First-principles data

Q: What does G0W0@r2SCAN give for orthorhombic AlLuO3 (Pnma) (gap: G0W0, wavelength: 589, thickness: 500)?
A: The computed band gap by G0W0 to which the spectrum is moved is 8.75 eV.

Q: What does G0W0@r2SCAN give for AgInP2Se6 (P-31c) (gap: G0W0, wavelength: 475, thickness: 500)?
A: The computed band gap by G0W0 to which the spectrum is moved is 1.56 eV.

Experimentally, In2Li2GeSe6 (Cc) has a band gap of 2.3 eV.
Task: estimate the G0W0@r2SCAN result for monoclinic In2Li2GeSe6 (Cc) (gap: G0W0, wavelength: 589, thickness: 500).
Answer: computed band gap by G0W0 to which the spectrum is moved 2.71 eV

Task: estimate the G0W0@r2SCAN result for monoclinic BaSi5PN9 (Cm) (gap: G0W0, wavelength: 589, thickness: 500).
Answer: computed band gap by G0W0 to which the spectrum is moved 6.02 eV